Computed values

gas-phase reaction ScCp2(NEt2) → ScCp2 + NEt2 by PBE0-D3(BJ) → d_reactant(Sc-N), leaving ligand 2.048 Å, total Mayer-Wiberg bond order to the leaving ligand 0.91, reciprocal of the compliance constant of the bond that breaks 218 N/m, QTAIM charge of the leaving ligand in the reactant -0.63 e, vertical electronic dissociation energy (unrelaxed fragments) 353 kJ/mol
gas-phase reaction Sc(NHMe)3 → Sc(NHMe)2 + NHMe by PBE0-D3(BJ) → d_reactant(Sc-N), leaving ligand 1.997 Å, total Mayer-Wiberg bond order to the leaving ligand 0.92, reciprocal of the compliance constant of the bond that breaks 257 N/m, QTAIM charge of the leaving ligand in the reactant -0.66 e, vertical electronic dissociation energy (unrelaxed fragments) 392 kJ/mol
gas-phase reaction ScCl2(NEtMe) → ScCl2 + NEtMe by PBE0-D3(BJ) → d_reactant(Sc-N), leaving ligand 1.936 Å, total Mayer-Wiberg bond order to the leaving ligand 1.06, reciprocal of the compliance constant of the bond that breaks 315 N/m, QTAIM charge of the leaving ligand in the reactant -0.53 e, vertical electronic dissociation energy (unrelaxed fragments) 382 kJ/mol